Calculated properties

ωB97X-D3(BJ) run on the gas-phase abstraction ScCl3 + SiCl3 → ScCl2 + SiCl4 finished: Hirshfeld partial charge on the Sc atom of the first product = 0.66 e, Si–Cl internuclear separation for the new bond in the second-listed product = 2.02 Å, Mayer bond index for the Si-Cl bond formed in the second product = 1.25, Hirshfeld (stockholder) charge on the second product's Si atom = 0.34 e